compound	symmetry	system	functional	remark	result	observed
trigonal Sr3Ti2ZrO9	P-3m1, #164	-2.4% (0001) biaxial strain	GGA-PBEsol	-	energy relative to the unstrained cell 15.37 meV/atom; mean in-plane stress, positive in tension -8.363 GPa	-
tetragonal AgGaGeSe4	I-4, #82	-	HISS	-	theoretical band gap 2.6 eV	AgGaGeSe4 (tetragonal): band gap 2.27 eV
LuSc2S4	C2/m	-	WC	doubtful: it includes the strain energy of another functional's geometry	energy of mixing from Sc3S4 and Lu3S4 in the C2/m structure -0.473 meV/atom	-
trigonal Cd3Zn3S2Te4	P3m1, #156	-	evGW0@r2SCAN	-	theoretical band gap 1.1 eV	-
Al4TeSeS2	R3m	at 1 GPa	evGW0@PBEsol	-	theoretical band gap 1.2 eV	-
w-BN	P63mc	+1% biaxial strain in the (11-20) plane	revM11	-	theoretical band gap 11.9 eV	unstrained BN (h-BN, P63/mmc): band gap 6.1 eV
monoclinic BaSrBi2O2Se3	Cm, #8	-	LAK	doubtful: it includes the strain energy of another functional's geometry	energy of formation -1.7 eV/atom	-
orthorhombic Tl2SCl6	Immm, #71	-	GGA-PBEsol	-	theoretical smallest direct gap 2.232 eV	-
Mg2Y3Li	P4/mmm	-	GGA-PBEsol	-	volume 26 Å³/atom	-
monoclinic Ag2HgGeTe2Se2	C2, #5	-	r²SCAN	-	highest zone-centre vibration of the computed cell 256.7 cm⁻¹	-
orthorhombic Li2TaNbO6	Amm2, #38	-0.5% (001) biaxial strain	vdW-DF2	-	volume 15 Å³/atom	-
Cu2Ga2SeTe3	C2	-	GGA-PBEsol	-	energy of formation -0.3 eV/atom	-
rhombohedral Pb3Sn2S2Se3	R3m, #160	-1% (11-20) biaxial strain	r²SCAN	-	volume 27 Å³/atom	-
monoclinic AgSbTe	C2/m, #12	-	GGA-PBEsol	-	volume 27 Å³/atom	-
orthorhombic Au3TaSe2Te2	Cmm2, #35	-	DD-RSH-CAM	-	theoretical smallest direct gap 2.219 eV	-
tetragonal GaAl2P2Sb	I-4m2, #119	+2% (001) biaxial strain	GGA-PBEsol	-	energy relative to the unstrained cell 5.943 meV/atom; mean in-plane stress, positive in tension 2.055 GPa	-